At the r²SCAN+rVV10 level, amorphous As39Ge24Te19Se18 (remark: a learned potential made the glass) shows a density (d) of 4.929 g/cm³, a tensile modulus of 25.6 GPa, a mean coordination number of 2.88, an average bond distance of 2.514 Å and a formation energy of 0.0210 eV/atom.
At the r²SCAN+rVV10 level, amorphous Si42Al23Zr23Sr12 oxynitride with 44% N (remark: a learned potential made the glass) shows a density (d) of 3.761 g/cm³, a tensile modulus of 123 GPa, a mean cation coordination number of 4.84, an average bond distance of 2.022 Å and a formation energy of -2.36 eV/atom.
According to r²SCAN+rVV10, amorphous In38Sn24Al21Si17 oxide (remark: a learned potential made the glass) has a density (d) of 5.305 g/cm³, a tensile modulus of 111 GPa, a mean cation coordination number of 5.22, an average bond distance of 1.998 Å and a formation energy of -2.26 eV/atom.
At the r²SCAN+rVV10 level, non-crystalline CaO/Al2O3-doped SiO2 (16.9 mol% CaO and 5.8 mol% Al2O3) (remark: a learned potential made the glass) shows a density (d) of 2.410 g/cm³, a tensile modulus of 68.0 GPa, a mean cation coordination number of 4.30, an average bond distance of 1.803 Å and a formation energy of -3.06 eV/atom.
According to r²SCAN+rVV10, glassy Ti₀.₅Hf₀.₃₇Al₀.₁₃O₁.₉₃₅ (remark: a learned potential made the glass) has a density (d) of 6.076 g/cm³, a tensile modulus of 142 GPa, a mean cation coordination number of 5.91, an average bond distance of 1.999 Å and a formation energy of -3.46 eV/atom.
According to r²SCAN+rVV10, amorphous Hf47Zr28Ta13Al12 oxide (remark: a learned potential made the glass) has a density (d) of 7.542 g/cm³, a tensile modulus of 131 GPa, a mean cation coordination number of 6.14, an average bond distance of 2.073 Å and a formation energy of -3.55 eV/atom.
According to a learned potential, amorphous Al50Mg36Si14 oxide has a mass per unit volume of 2.802 g/cm³, a total atom concentration of 83.31 atoms/nm³ and a mean cation coordination number of 4.428.
According to r²SCAN+rVV10, glassy Ge₀.₁₈Te₀.₄₄Se₀.₃₈ (remark: a learned potential made the glass) has a density (d) of 4.942 g/cm³, a tensile modulus of 17.3 GPa, a mean coordination number of 2.43, an average bond distance of 2.552 Å and a formation energy of -0.0370 eV/atom.
At the r²SCAN+rVV10 level, amorphous Bi58Nb35Ti7 oxide (remark: a learned potential made the glass) shows a density (d) of 7.038 g/cm³, a tensile modulus of 58.6 GPa, a mean cation coordination number of 5.57, an average bond distance of 2.167 Å and a formation energy of -2.14 eV/atom.
At the r²SCAN+rVV10 level, amorphous Hf71Si29 oxynitride with 23% N (remark: a learned potential made the glass) shows a density (d) of 7.815 g/cm³, a tensile modulus of 144 GPa, a mean cation coordination number of 5.56, an average bond distance of 2.029 Å and a formation energy of -2.99 eV/atom.
According to r²SCAN+rVV10, glassy Zr₀.₃₉Ti₀.₃₂La₀.₂₉O₁.₈₅₅ (remark: a learned potential made the glass) has a density (d) of 5.317 g/cm³, a tensile modulus of 113 GPa, a mean cation coordination number of 6.43, an average bond distance of 2.199 Å and a formation energy of -3.62 eV/atom.
According to r²SCAN+rVV10, glassy Zr₀.₄₃Ti₀.₃₈Nb₀.₁₉O₂.₀₉₅ (remark: a learned potential made the glass) has a density (d) of 4.761 g/cm³, a tensile modulus of 120 GPa, a mean cation coordination number of 6.02, an average bond distance of 2.034 Å and a formation energy of -3.36 eV/atom.
According to r²SCAN+rVV10, glassy SiBaOxNy (Si:Ba = 88:12, O:N = 64:36) (remark: a learned potential made the glass) has a density (d) of 3.028 g/cm³, a tensile modulus of 95.8 GPa, a mean cation coordination number of 4.43, an average bond distance of 1.937 Å and a formation energy of -2.26 eV/atom.
According to r²SCAN, non-crystalline Co₀.₆₂Ni₀.₀₅B₀.₃₃ (remark: a learned potential made the glass) has a density (d) of 7.981 g/cm³, a mean coordination number of 11.8, an average bond distance of 2.327 Å and a formation energy of -0.0215 eV/atom.
At the r²SCAN level, amorphous Ni61Zr39 (remark: a learned potential made the glass) shows a density (d) of 7.904 g/cm³, a mean coordination number of 11.9, an average bond distance of 2.761 Å and a formation energy of -0.340 eV/atom.
According to r²SCAN+rVV10, glassy Ge₀.₂₇As₀.₁₃Sb₀.₂Se₀.₄ (remark: a learned potential made the glass) has a density (d) of 4.979 g/cm³, a tensile modulus of 25.8 GPa, a mean coordination number of 2.90, an average bond distance of 2.539 Å and a formation energy of -0.0665 eV/atom.
According to r²SCAN+rVV10, amorphous Si53Mg24La23 oxynitride with 53% N (remark: a learned potential made the glass) has a density (d) of 3.995 g/cm³, a tensile modulus of 120 GPa, a mean cation coordination number of 4.77, an average bond distance of 2.069 Å and a formation energy of -2.16 eV/atom.
According to r²SCAN, non-crystalline Ni₀.₅₇Ta₀.₄₃ (remark: a learned potential made the glass) has a density (d) of 13.39 g/cm³, a mean coordination number of 12.3, an average bond distance of 2.698 Å and a formation energy of -0.128 eV/atom.
At the r²SCAN+rVV10 level, glassy Ga₀.₂₂Ge₀.₃₁Te₀.₄₇ (remark: a learned potential made the glass) shows a density (d) of 5.356 g/cm³, a tensile modulus of 34.2 GPa, a mean coordination number of 3.28, an average bond distance of 2.634 Å and a formation energy of -0.0862 eV/atom.
At the r²SCAN+rVV10 level, glassy SiYMgBOxNy (Si:Y:Mg:B = 51:19:18:12, O:N = 82:18) (remark: a learned potential made the glass) shows a density (d) of 3.254 g/cm³, a tensile modulus of 108 GPa, a mean cation coordination number of 4.54, an average bond distance of 1.904 Å and a formation energy of -2.74 eV/atom.
At the r²SCAN+rVV10 level, amorphous Sn0.53Hf0.23In0.17Zn0.07O1.85 (remark: a learned potential made the glass) shows a density (d) of 7.246 g/cm³, a tensile modulus of 119 GPa, a mean cation coordination number of 5.85, an average bond distance of 2.090 Å and a formation energy of -2.21 eV/atom.
According to r²SCAN+rVV10, glassy Hf₀.₃₉Al₀.₃Mg₀.₁₈Ti₀.₁₃O₁.₆₇ (remark: a learned potential made the glass) has a density (d) of 6.347 g/cm³, a tensile modulus of 146 GPa, a mean cation coordination number of 5.63, an average bond distance of 2.005 Å and a formation energy of -3.41 eV/atom.
At the r²SCAN+rVV10 level, glassy Sb₀.₄Te₀.₂₈Se₀.₃₂ (remark: a learned potential made the glass) shows a density (d) of 5.531 g/cm³, a tensile modulus of 19.5 GPa, a mean coordination number of 2.58, an average bond distance of 2.763 Å and a formation energy of -0.103 eV/atom.
At the r²SCAN level, amorphous Fe56B30Mo14 (remark: a learned potential made the glass) shows a density (d) of 7.599 g/cm³, a mean coordination number of 11.8, an average bond distance of 2.456 Å and a formation energy of 0.0188 eV/atom.
According to r²SCAN+rVV10, glassy Ge₀.₂₂As₀.₀₆Te₀.₄₉Se₀.₂₃ (remark: a learned potential made the glass) has a density (d) of 5.076 g/cm³, a tensile modulus of 19.0 GPa, a mean coordination number of 2.55, an average bond distance of 2.583 Å and a formation energy of -0.0119 eV/atom.
At the r²SCAN+rVV10 level, amorphous Bi62Ti24Hf14 oxide (remark: a learned potential made the glass) shows a density (d) of 7.787 g/cm³, a tensile modulus of 64.4 GPa, a mean cation coordination number of 5.44, an average bond distance of 2.176 Å and a formation energy of -2.22 eV/atom.
According to r²SCAN+rVV10, amorphous Si69Ca31 oxynitride with 32% N (remark: a learned potential made the glass) has a density (d) of 2.824 g/cm³, a tensile modulus of 107 GPa, a mean cation coordination number of 4.67, an average bond distance of 1.986 Å and a formation energy of -2.48 eV/atom.
According to r²SCAN+rVV10, glassy Ge₀.₀₇As₀.₂₅Se₀.₆₈ (remark: a learned potential made the glass) has a density (d) of 4.310 g/cm³, a tensile modulus of 13.8 GPa, a mean coordination number of 2.40, an average bond distance of 2.406 Å and a formation energy of -0.0559 eV/atom.
According to r²SCAN+rVV10, glassy In₀.₅₆Zn₀.₂Mg₀.₁₉Ga₀.₀₅O₁.₃₀₅ (remark: a learned potential made the glass) has a density (d) of 6.050 g/cm³, a tensile modulus of 114 GPa, a mean cation coordination number of 5.14, an average bond distance of 2.100 Å and a formation energy of -1.93 eV/atom.
At the r²SCAN+rVV10 level, glassy Al₀.₆₃La₀.₁₆Si₀.₁₄Hf₀.₀₇O₁.₆₀₅ (remark: a learned potential made the glass) shows a density (d) of 4.291 g/cm³, a tensile modulus of 120 GPa, a mean cation coordination number of 5.08, an average bond distance of 1.986 Å and a formation energy of -3.34 eV/atom.
At the r²SCAN+rVV10 level, glassy SiBOxNy (Si:B = 84:16, O:N = 48:52) (remark: a learned potential made the glass) shows a density (d) of 2.677 g/cm³, a tensile modulus of 153 GPa, a mean cation coordination number of 3.83, an average bond distance of 1.660 Å and a formation energy of -1.80 eV/atom.
At the r²SCAN+rVV10 level, glassy Zr₀.₇₃Al₀.₂₇O₁.₈₆₅ (remark: a learned potential made the glass) shows a density (d) of 4.969 g/cm³, a tensile modulus of 140 GPa, a mean cation coordination number of 5.95, an average bond distance of 2.062 Å and a formation energy of -3.54 eV/atom.